First-principles data

1. ordered Zr2Ga0.5Al0.5 (P4/mcc), Pb replacing Ga (Pb_Ga), 1-in-4 replacement: PBEsol ΔE_sub 0.80 eV
2. ordered ScAs0.5Sb0.5 (P6_3/mmc), Te replacing Sb (Te_Sb), 1-in-8 replacement: BEEF-vdW (remark: doubtful: it includes the strain energy of another functional's geometry) ΔE_sub -0.90 eV
3. CaZn11 (I4_1/amd), Ga replacing Zn (Ga_Zn) (site 3 of 3), 1-in-22 replacement: MACE-MPA-0 (machine-learned potential) ΔE_sub 0.04 eV
4. Au12Ge (Im-3), Cu replacing Au (Cu_Au), 1-in-24 replacement: PET-OMat-S (machine-learned potential) ΔE_sub 0.02 eV
5. ZrPtGa (P-62c), Hf replacing Zr (Hf_Zr), 1-in-12 replacement: r²SCAN+SOC (remark: doubtful: it includes the strain energy of another functional's geometry) ΔE_sub 0.11 eV
6. alpha-TeO2, Au dopant on a Te site, sublattice concentration 1/8: optPBE-vdW (remark: doubtful: it includes the strain energy of another functional's geometry) ΔE_sub 4.07 eV
7. CaScZn4 (F-43m), Hf replacing Sc (Hf_Sc), 1-in-4 replacement: PET-OMat-S (machine-learned potential) ΔE_sub 0.80 eV
8. GeSi7 (P-4m2), Sb substituting for Ge, 1 in 4: PBEsol ΔE_sub 0.86 eV
9. In8TeS2Se5 (P3m1), Cl replacing S (Cl_S) (site 1 of 2), 1-in-6 replacement: r²SCAN+rVV10 (remark: doubtful: it includes the strain energy of another functional's geometry) ΔE_sub 0.79 eV
10. A15 Mo3Ge (Pm-3n), V substituting for Mo, 1 in 24: HSE06 ΔE_sub -0.71 eV
11. In5Al2Sb7 (Cm), B replacing Al (B_Al) (site 1 of 2), 1-in-6 replacement: vdW-DF3-opt1 (remark: doubtful: it includes the strain energy of another functional's geometry) ΔE_sub 2.34 eV
12. L12 PtNi3 (Pm-3m), Cu replacing Ni (Cu_Ni), 1-in-24 replacement: r²SCAN+rVV10 (remark: doubtful: it includes the strain energy of another functional's geometry) ΔE_sub 0.08 eV
13. Bi2OS2 (Ibam), Sb substituting for Bi, 1 in 12: BEEF-vdW (remark: doubtful: it includes the strain energy of another functional's geometry) ΔE_sub 0.06 eV
14. CrB-type scandium monosilicide, Ir replacing Si (Ir_Si), 1-in-14 replacement: r²SCAN ΔE_sub 0.05 eV
15. Ti5Al2C3 (R-3m), Zn substituting for Al, 1 in 8: vdW-DF2 (remark: doubtful: it includes the strain energy of another functional's geometry) ΔE_sub 0.70 eV
16. Sb4O5Cl2 (P2_1/c), S replacing Cl (S_Cl), 1-in-8 replacement: PBEsol ΔE_sub 2.31 eV
17. NaCrSe2 (R3m), Cl replacing Se (Cl_Se) (site 2 of 2), 1-in-14 replacement: SevenNet-0 (machine-learned potential) ΔE_sub -0.61 eV
18. Ti4InN2S (P-6m2), Tl replacing In (Tl_In), 1-in-4 replacement: LDA (remark: doubtful: it includes the strain energy of another functional's geometry) ΔE_sub 0.37 eV
19. C40 chromium disilicide, W replacing Cr (W_Cr), 1-in-9 replacement: r²SCAN ΔE_sub 0.27 eV
20. L21 MnCo2Ge, In replacing Co (In_Co), 1-in-16 replacement: MACE-MPA-0 (machine-learned potential) ΔE_sub 2.69 eV
21. zinc-blende indium monoantimonide (F-43m), Au replacing In (Au_In), 1-in-16 replacement: r²SCAN ΔE_sub 1.38 eV
22. nickel disilicide (Fm-3m), Re replacing Ni (Re_Ni), 1-in-8 replacement: LDA (remark: doubtful: it includes the strain energy of another functional's geometry) ΔE_sub 1.47 eV
23. Ca2Ta2O7 (Fd-3m), Ge substituting for O (next to 4 Ca), 1 in 28: PBEsol ΔE_sub 9.60 eV
24. Sc3CoPd2 (P4/mmm), Fe substituting for Co, 1 in 4: MACE-MPA-0 (machine-learned potential) ΔE_sub 0.53 eV